According to PBEsol+DMFT, CsCo$_{2}$P$_{2}$ [I4/mmm] has a largest screened d-shell local moment in the paramagnetic phase of 0.080 Bohr magnetons, a max. d-shell μ$_{inst}$ of 1.391 Bohr magnetons and a quasiparticle mass enhancement of 1.216.
At the hybrid DFT (HSE06) level, the (110) facet of Sr$_{4}$Mg$_{5}$La [P4/mmm] (film 11.5 angstroms in thickness) (remark: doubtful: it includes the strain energy of another functional's geometry) shows a surface energy per unit area of 0.54 J/m².
At the PET-OMat-S (machine-learned potential) level, In$_{5}$GeSeS$_{3}$ [Cm] shows a Voigt–Reuss–Hill shear modulus of 21.51 GPa, a VRH-averaged elastic modulus E of 54.56 GPa, a highest zone-center phonon frequency of the computed cell of 200.4 cm-1, a Voigt-Reuss-Hill Poisson ratio ν$_{VRH}$ of 0.268, a v$_{L}$ (polycrystal) of 3.441 km s⁻¹ and a transverse wave speed c$_{T}$ in a polycrystalline solid of 1.937 km s⁻¹.
At the DFT (r2SCAN) level, the (11$\bar{2}$0) facet of Ba$_{2}$Pd$_{6}$AlSb [R$\bar{3}$m] (film 10.3 angstroms in thickness) (remark: doubtful: the cell's symmetry or starting geometry may have kept it from a lower structure) shows an electronic density of states near the Fermi level (within about 0.2 eV) of 0.473 states/eV per atom.
According to PBEsol+DMFT, ZrCoNiIn [F$\bar{4}$3m] has a computed E$_{g}$ of 0.00 eV.
At the DFT-PBEsol level, Ta2N [P-31m] shows an average volume per atom of 13.1 A^3/atom.
At the DFT-PBEsol level, a neutral Sc vacancy (site 3 of 3) in Sc5N4 [R-3m] (36-atom cell) shows an electronic density of states near the Fermi level (within about 0.4 eV) of 0.241 states/eV per atom.
According to DFT-PBEsol, a neutral gold interstitial in Au$_{2}$Zn$_{3}$Sn$_{2}$ [P6$_{3}$/mmc] (42-atom supercell) (remark: doubtful: a label or description may not fit the structure that was computed) has an electronic density of states near the Fermi level (within about 0.4 eV) of 0.316 states/eV per atom.
At the DFT (r2SCAN) level, the (001) surface of layered perovskite Sr2RuO4 [I4/mmm] (6.3 Å film) shows an electronic density of states near the Fermi level (within about 0.2 eV) of 0.520 states/eV per atom.
At the hybrid DFT (HSE06) level, a neutral nickel vacancy in Sr$_{4}$NiO$_{6}$ [R$\bar{3}$c] (44-atom host supercell, chemical potentials taken from the elemental phases) (remark: doubtful: it includes the strain energy of another functional's geometry) shows an E$_{form}$ of 7.64 eV.
At the SevenNet-0+D3(BJ) (machine-learned potential) level, Be substituting for Bi in Bi2O2Te [I4/mmm] (1 in 10) shows a substitution energy of -0.83 eV.
According to SevenNet-l3i5 (machine-learned potential), Zr$_{4}$PtIn$_{2}$Ga [I4/mmm] (remark: doubtful: it relaxed to a cell whose proportions differ from the given one's by over 8%) has a Voigt–Reuss–Hill shear modulus of 21.84 GPa, a VRH-averaged elastic modulus E of 61.54 GPa, a highest zone-center phonon frequency of the computed cell of 188.0 cm-1, a ΔH$_{mix}$ relative to Zr$_{4}$PtIn$_{3}$ (P4/mmm) and Zr$_{4}$PtGa$_{3}$ (P4/mmm) of 14.66 meV atom⁻¹, a Voigt-Reuss-Hill Poisson ratio ν$_{VRH}$ of 0.409 and a v$_{L}$ (polycrystal) of 4.038 km s⁻¹.
According to DFT-PBEsol, ZrAuGaSn [Pmmm] has an electronic density of states near the Fermi level (within about 0.4 eV) of 0.441 states/eV per atom.
At the mTASK level, a gold-for-iron substitution in Fe$_{2}$Al$_{3}$Si [Fd$\bar{3}$m] (1/8 substitution) (remark: doubtful) shows a spin polarization around the Fermi energy of 1.73 % and a largest on-site spin moment of 2.069 Bohr magnetons.
At the DFT (r2SCAN) level, a rhenium-for-gallium substitution (6-fold site) in Ga$_{2}$GeO$_{5}$ [Pnnm] (1/8 substitution) (remark: doubtful: the moment doesn't fit the electron count, so bands are partly filled on this k-mesh) shows a net spin magnetisation per cell of 2.319 Bohr magnetons and a largest on-site spin moment of 1.312 Bohr magnetons.
According to DFT (r2SCAN), Ni substituting for Rh in ScHfIrRh [F-43m] (1 in 8) has a substitution energy of 1.00 eV.
According to DFT-PBEsol, the (110) facet of V$_{3}$Cr [P4/mmm] (film 8.2 angstroms in thickness) has a work function of 4.83 eV.
At the HISS+SOC level, In$_{4}$Ga$_{3}$AlSb$_{8}$ [Cm] shows a computed largest energy gap near the Fermi level of 0.270 eV and a computed ε(lowest unoccupied) − ε(highest occupied) of 0.270 eV.
At the r2SCAN+D3(BJ)-ATM level, the (100) facet of Ag$_{3}$AsS$_{4}$ [Pmn2$_{1}$] (film 15.5 angstroms in thickness) shows a surface energy per unit area of 0.44 J/m².
According to hybrid DFT (HSE06), CuIn3P2Te2 [P-4m2] has a computed largest energy gap near the Fermi level of 0.805 eV and a computed ε(lowest unoccupied) − ε(highest occupied) of 0.805 eV.
At the DFT-PBEsol level, V$_{2}$AgO$_{6}$ [P$\bar{1}$] shows a formation energy per atom of -1.84 eV/atom.
According to MGGAC, ErNi2Ge2 [I4/mmm] has an electronic density of states near the Fermi level (within about 0.2 eV) of 1.578 states/eV per atom, a spin polarization around the Fermi energy of -59.26 % and a largest on-site spin moment of 2.691 Bohr magnetons.
According to DFT (r2SCAN), a tantalum-for-titanium substitution in TiAl$_{2}$Cl$_{8}$ [C2/c] (1/4 substitution) has a net spin magnetisation per cell of 9 Bohr magnetons and a largest on-site spin moment of 1.869 Bohr magnetons.
According to MS2, SnSi$_{3}$O$_{8}$ [P3m1] has an effective mass of electrons of 0.81 mₑ.
According to CHGNet 0.3.0 (machine-learned potential), Tl$_{2}$CrF$_{6}$ [P$\bar{3}$m1] (remark: without LO-TO splitting) has a maximum zone-center phonon frequency (no LO-TO splitting) of 470 cm-1.
At the DFT (r2SCAN) level, Zn substituting for Al in YIrAl4Si2 [P4/mmm] (1 in 16) (remark: doubtful) shows a substitution energy of 0.35 eV.
At the HISS+SOC level, the (010) facet of Cd$_{2}$ZnS$_{2}$Te [Cm] (film 6.2 angstroms in thickness) shows an ionization potential (IP) of 6.39 eV.
According to hybrid DFT (HSE06), Fr$_{3}$CuAg$_{2}$Sb$_{2}$ [C2/m] has a Voigt–Reuss–Hill shear modulus of 5.22 GPa, a VRH-averaged elastic modulus E of 14.06 GPa, a Voigt-Reuss-Hill Poisson ratio ν$_{VRH}$ of 0.348, a v$_{L}$ (polycrystal) of 1.887 km s⁻¹, a transverse wave speed c$_{T}$ in a polycrystalline solid of 0.911 km s⁻¹ and an elastic-constant Debye temperature T$_{D}$ of 89.62 K.
According to DFT (r2SCAN), an atomically thin sheet of TiMnS$_{4}$ [P2/m] (2L) has an ionization potential (IP) of 5.90 eV.
At the BEEF-vdW level, a lithium-for-vanadium substitution (7-fold site) in V$_{5}$S$_{4}$ [I4/m] (1/15 substitution) (remark: doubtful: the average over energy may be far from the value at the Fermi level itself, and can even change the other way) shows an electronic density of states near the Fermi level (within about 0.4 eV) of 0.623 states/eV per atom.
According to mBEEF, a rhodium-for-tantalum substitution in TaB$_{2}$ [P$\bar{3}$m1] (1/18 substitution) has an electronic density of states near the Fermi level (within about 0.4 eV) of 0.261 states/eV per atom.
At the DFT-PBEsol level, a neutral iron vacancy in CdFe$_{2}$O$_{4}$ [I4$_{1}$/amd] (28-atom host supercell, chemical potentials taken from the elemental phases) (remark: doubtful: the cells may be in different spin or electronic states, so their differences needn't come from the stated change) shows an E$_{form}$ of 1.87 eV.